Q: What does SG4 give for TiAl5Mo3Ni3 [Cmm2] (remark: doubtful: the cell and its end members may not have kept one structure)?
A: The mixing energy relative to Ti2MoNi and Al2MoNi in the P4/mmm structure is -10.14 meV per atom.

Task: estimate the MACE-MPA-0 (machine-learned potential) result for Ti5AlMo3Ni3 [Cmm2] (remark: doubtful: the cell and its end members may not have kept one structure).
Answer: mixing energy relative to Ti2MoNi and Al2MoNi in the P4/mmm structure -4.997 meV per atom